r2SCAN+rVV10 predicts that BaBiF<sub>6</sub> (P1, No. 1) has a volume per atom of 15 A^3/atom.
r2SCAN+rVV10 predicts that NaNi<sub>2</sub>TeO<sub>6</sub> (P1, No. 1) has a volume per atom of 11 A^3/atom.
DFT-r2SCAN gives Y<sub>2</sub>UOs<sub>2</sub> (P4/mbm, No. 127) a volume per atom of 22 A^3/atom.
r2SCAN+rVV10 predicts that KMoBr<sub>4</sub> (P2/c, No. 13) has a volume per atom of 32 A^3/atom.
DFT-r2SCAN gives U<sub>2</sub>PtC<sub>2</sub> (I4/mmm, No. 139) a volume per atom of 16 A^3/atom.
DFT-r2SCAN gives K<sub>2</sub>C<sub>3</sub>O<sub>7</sub> (C2, No. 5) a volume per atom of 15 A^3/atom.
DFT-r2SCAN predicts that ScCoSn (I4<sub>1</sub>md, No. 109) (non-spin-polarized) has a volume per atom of 19 A^3/atom.
DFT-r2SCAN gives Mn<sub>2</sub>Se<sub>3</sub> (P-6m2, No. 187) a volume per atom of 23 A^3/atom.
r2SCANh predicts that HfZr<sub>2</sub>O<sub>6</sub> (Immm, No. 71) has a volume per atom of 11 A^3/atom.
DFT-r2SCAN gives ScNiIrSi<sub>3</sub> (I4/mmm, No. 139) a volume per atom of 15 A^3/atom.
DFT-HSE06 gives Na<sub>2</sub>BaSn (P6<sub>3</sub>mc, No. 186) a volume per atom of 36 A^3/atom.
DFT-r2SCAN predicts that LaVOTe<sub>2</sub> (C2/m, No. 12) has a volume per atom of 23 A^3/atom.